Computed values

crystal & space group & system & functional & remark & isotropic ¹⁷O hyperfine coupling a [MHz] & axial ¹⁷O hyperfine coupling b (A∥ = a + 2b) [MHz] & quadrupole coupling eQVzz/h of ¹⁷O [MHz] & field-gradient asymmetry η & net spin on the atom (in its Voronoi cell) [electrons] & net s spin on the atom (in its PAW sphere) [electrons] \\
\hline
monoclinic HfO$_{2}$ & P2$_{1}$/c, monoclinic & nitrogen interstitial complexed with a titanium atom occupying a hafnium lattice site (N$_\text{i}$–Ti$_\text{Hf}$), charge 0, spin 1/2, about C1 symmetry, nucleus: O with 1 N at 1.32 Å, 1 Ti at 1.94 Å and 2 Hf at 2.54 to 2.81 Å, part of the defect, 1.32 Å from the atom with the most spin & HSE06 & this charge is never the stable one & -32.2 & -61.7 & -8.19 & 0.49 & 0.348 & 0.006 \\